| Compound | Space group | System | Method | Energy difference ΔE with respect to the unstrained lattice [meV per atom] | Mean in-plane stress σ_∥ (positive = tensile) [GPa] |
|---|---|---|---|---|---|
| ordered SnS1.5Se0.5 | No. 12 | biaxially strained by +2% in the (001) plane | CHGNet 0.3.0+D3(BJ) (machine-learned potential) | 2.441 | 0.787 |
| high-temperature hexagonal BaAl2O4 | - | biaxially strained by +2.4% in the (0001) plane | MACE-MPA-0 (machine-learned potential) | 9.724 | 4.050 |